Calculated properties

Task: estimate the rev-vdW-DF2//r2SCAN+rVV10 result for the reaction C2H5* → H* + C2H4(g) (β-hydride elimination; the group's β H atom goes to a surface Ga atom that is two bonds from its site) at two neighbouring top atoms (Ga-C2H5 and Ga-H) on GaN(0001) with co-adsorbed H on surrounding sites (H on 3 of every 4 surface atoms, 1.05 nm² slab cell) (remark: not checked against measurements).
Answer: activation energy 0.98 eV, reverse activation energy from the adsorbed products 0.10 eV and overall energy barrier including desorption (largest rise from any state to a later one) 1.55 eV